Simulation summary

DFT (r2SCAN) predicts that the (110) surface of Cr2In (I4/mmm) (10.6 Å film) has a near-Fermi-level density of states (DOS, window half-width ≈ 0.2 eV) of 0.860 states/eV per atom.
DFT (PBEsol) predicts that Fe$_{2}$CoNi$_{2}$ (No. 139) has a near-Fermi-level density of states (DOS, window half-width ≈ 0.2 eV) of 1.112 states/eV per atom, a spin polarisation of the electronic states near the Fermi level of -34.85 % and a highest spin moment of any atom of 2.425 μB.
DFT (LDA) predicts that TiS (11$\bar{2}$0) (No. 187) (film thickness 6.4 Å) has a near-Fermi-level density of states (DOS, window half-width ≈ 0.2 eV) of 0.958 states/eV per atom.
PBE+D3(BJ) gives a 2D sheet of VSeTe (No. 164) (4 monolayers) (remark: doubtful) a near-Fermi-level density of states (DOS, window half-width ≈ 0.2 eV) of 0.293 states/eV per atom and a spin polarisation of the electronic states near the Fermi level of -33.61 %.
DFT (LDA) gives orthorhombic PtSi (001) (No. 62) (film thickness 12.0 Å) a near-Fermi-level density of states (DOS, window half-width ≈ 0.2 eV) of 0.306 states/eV per atom.
vdW-DF predicts that HfZrCN (No. 160) has a near-Fermi-level density of states (DOS, window half-width ≈ 0.2 eV) of 0.248 states/eV per atom and an average v$_{F}$ of 8.353 10⁵ m/s.
vdW-DF-C09 gives HfZr$_{2}$N$_{3}$ (10$\bar{1}$0) (No. 164) (film thickness 8.3 Å) a near-Fermi-level density of states (DOS, window half-width ≈ 0.2 eV) of 0.498 states/eV per atom.
DFT (PBE) gives Hf6Al2CN (C2/m) a near-Fermi-level density of states (DOS, window half-width ≈ 0.2 eV) of 0.503 states/eV per atom.